monoclinic BaSe2O5 [P2_1/c], (010) slab, top layer O, then Ba by r2SCAN => γ_surf 0.46 J/m²